NiAl2 in P-3m1; PBEsol; mean density of states in a window of roughly ±0.2 eV centred on E<sub>F</sub>: 0.403 states/eV per atom; average electron speed at the Fermi level: 5.992 10⁵ m/s
Re<sub>2</sub>S<sub>3</sub>Se<sub>3</sub>W, atomically thin sheet, +2% in-plane biaxial strain; r2SCAN; calculated E<sub>g</sub> (direct): 0.645 eV
N<sub>2</sub>NaNb in R-3m, +1% (0001) biaxial strain; SCAN; electron effective mass: 0.62 m₀
In in R-3m; PBEsol (remark: doubtful: the k-mesh, or the interpolation on it, may be too coarse); maximum zone-centre phonon frequency ω<sub>max</sub> of the modelled cell: 137.4 cm⁻¹